Calculated properties

Formula	Space group	System	Method	Remark	Result
HfTe	Pnma	-	PBEsol	-	near-Fermi-level density of states (DOS, window half-width ≈ 0.2 eV) 0.326 states/eV per atom
TiNb2Mn3	P4/mmm	ε_[100] = -0.5%, uniaxial	r2SCAN	-	near-Fermi-level density of states (DOS, window half-width ≈ 0.2 eV) 0.528 states/eV per atom; spin polarisation near the Fermi level -47.06 %; largest local spin magnetic moment μ_spin 0.496 μ_B; energy relative to the unstrained structure 0.408 meV/atom; uniaxial normal stress (compression negative) -1.787 GPa
ZnPt5	C2/m	-	BEEF-vdW	-	near-Fermi-level density of states (DOS, window half-width ≈ 0.2 eV) 1.119 states/eV per atom
Hf3Te2	I4/mmm	ε_[100] = +1.5%, uniaxial	r2SCAN+rVV10	-	near-Fermi-level density of states (DOS, window half-width ≈ 0.2 eV) 0.429 states/eV per atom; energy relative to the unstrained structure 1.606 meV/atom; uniaxial normal stress (compression negative) 1.492 GPa
antiperovskite La3AlC	-	-	HISS	-	near-Fermi-level density of states (DOS, window half-width ≈ 0.2 eV) 0.374 states/eV per atom
W5Ti3	P-4m2	-	PBEsol	doubtful	near-Fermi-level density of states (DOS, window half-width ≈ 0.2 eV) 1.012 states/eV per atom
YMnCo4	F-43m	-	r2SCAN	-	near-Fermi-level density of states (DOS, window half-width ≈ 0.2 eV) 0.997 states/eV per atom; spin polarisation near the Fermi level -73.32 %; largest local spin magnetic moment μ_spin 3.960 μ_B
SrZnSi	P6_3/mmc	-	BEEF-vdW	-	near-Fermi-level density of states (DOS, window half-width ≈ 0.2 eV) 0.199 states/eV per atom
LaPt2Ga	R-3m	-	HSE06	-	near-Fermi-level density of states (DOS, window half-width ≈ 0.2 eV) 0.445 states/eV per atom; Fermi velocity averaged over the Fermi surface 6.762 10⁵ m/s
TiNb	Imma	-	HSE06	-	near-Fermi-level density of states (DOS, window half-width ≈ 0.2 eV) 1.141 states/eV per atom; Fermi velocity averaged over the Fermi surface 3.668 10⁵ m/s
Nb2VAu	Ama2	-	PBEsol	-	near-Fermi-level density of states (DOS, window half-width ≈ 0.2 eV) 1.231 states/eV per atom; spin polarisation near the Fermi level 19.41 %; largest local spin magnetic moment μ_spin 0.723 μ_B
MgHfAgZn	F-43m	-	LDA	-	near-Fermi-level density of states (DOS, window half-width ≈ 0.2 eV) 0.393 states/eV per atom; Fermi velocity averaged over the Fermi surface 6.415 10⁵ m/s; polycrystalline shear modulus in the Voigt-Reuss-Hill approximation 46.94 GPa; Hill-averaged Young's modulus 123.6 GPa; single-crystal elastic constant C11 145.1 GPa; single-crystal elastic constant C12 96.25 GPa